Calculated properties

| compound | space group | case | functional | remark | A_iso(¹⁷⁷Hf) [MHz] | axial hyperfine constant b of hafnium-177 with A∥ = a + 2b [MHz] |
|---|---|---|---|---|---|---|
| monoclinic HfO2 | P21/c | Co on Hf's site, charge -1, spin 2, about C1 symmetry, nucleus: Hf with 7 O at 2.04 to 2.26 Å, 3.81 Å from the atom with the most spin | DD-PBE0 on HSE06 geometries | hardly checked against measurements for such a metal; the isotropic part lacks core polarization | 6.34 | 0.54 |